According to GGA-PBEsol, In6As5Sb (space group P-4m2) (remark: without LO-TO splitting) has a highest optical phonon frequency at Γ of 219 cm⁻¹. According to r2SCAN meta-GGA, Cd2AsI (space group I-42d) (remark: without LO-TO splitting) has a highest optical phonon frequency at Γ of 246 cm⁻¹.